Simulation summary

[optB88-vdW on rev-vdW-DF2 geometries] Si(111):H (1 H per topmost Si), ordered monolayer of the alkene C20H40 (Si-H* + R-CH=CH2 → Si-CH2CH2R*, R = octadecyl), 3.91 molecules/nm², 2 per cell (remark: this kind of calculation missed its lab check; such changes were mostly too negative): ΔΦ (vacuum level shift, no band bending) = -0.75 eV
[optB88-vdW on rev-vdW-DF2 geometries] bare (001)-oriented monoclinic HfO₂ surface, ordered monolayer of the sulfonic acid C18H38O3S (R-SO3H → RSO3* + H*, R = octadecyl, H* on a surface anion), 3.79 molecules/nm², 1 per cell (remark: this kind of calculation missed its lab check; such changes were mostly too negative): ΔΦ (vacuum level shift, no band bending) = -1.28 eV
[BEEF-vdW on rev-vdW-DF2 geometries] bare anatase TiO2(101), ordered monolayer of the amine C4H11N (R-NH2 → RNH2*, R = butyl), 5.17 molecules per nm², 2 per cell (remark: this kind of calculation missed its lab check; such changes were mostly too negative): ΔΦ (vacuum level shift, no band bending) = -2.89 eV
[r2SCAN+rVV10 on rev-vdW-DF2 geometries] (0001)-oriented α-Al₂O₃ with a hydroxylated surface (15.3 bridging OH sites/nm²), ordered monolayer of the aminosilane C15H35NSi (O-H* + R-SiMe2(NMe2) → O-SiMe2R* + HNMe2, R = undecyl), 2.56 molecules/nm², 2 per cell (remark: this kind of calculation missed its lab check; such changes were mostly too negative): ΔΦ (vacuum level shift, no band bending) = 0.32 eV
[BEEF-vdW on rev-vdW-DF2 geometries] (110) face of bare tungsten, ordered monolayer of the amine C4H11N (R-NH2 → RNH2*, R = butyl), 4.72 molecules/nm², 1 per cell (remark: this kind of calculation missed its lab check; such changes were mostly too negative): work-function modification Δϕ due to the coating = -2.91 eV
[optB88-vdW on rev-vdW-DF2 geometries] (0001) face of bare cobalt, ordered monolayer of the phosphonic acid C4H11O3P (R-PO(OH)2 → RPO3* + H2, R = butyl), 3.81 molecules/nm², 1 per cell (remark: this kind of calculation missed its lab check; such changes were mostly too negative; noisy by about 0.05 eV): work-function modification Δϕ due to the coating = -0.78 eV
[rev-vdW-DF2] α-cristobalite SiO₂(101) (4.9 single silanols/nm²), ordered monolayer of the silanetriol C11H24O3Si (O-H* + R-Si(OH)3 → O-Si(OH)2R* + H2O, R = undec-10-enyl), 2.45 molecules/nm², 1 per cell (remark: this kind of calculation missed its lab check; such changes were mostly too negative; the silanes aren't cross-linked): ΔΦ (vacuum level shift, no band bending) = 0.15 eV
[rev-vdW-DF2] clean Cu₂O(111) surface, ordered monolayer of the phosphonic acid C7H9O3P (R-PO(OH)2 → RPO3H* + H*, R = benzyl, H* on a surface anion), 3.23 molecules/nm², 1 per cell (remark: this kind of calculation missed its lab check; such changes were mostly too negative; a non-stoichiometric surface may be more stable; includes a rearrangement of the surface): ΔΦ (vacuum level shift, no band bending) = -1.00 eV